Computed values

According to r2SCAN+rVV10, an α-In2Se3-type monolayer of In2Se3 (at -4% biaxial strain, uniform polarization reversal at fixed lattice, starting with the fourfold metal below and sixfold above, s is the path length over all atoms) (remark: not checked against measurements) has an energy relative to the start at s = 5.47 Å of 0 meV per 5-atom cell.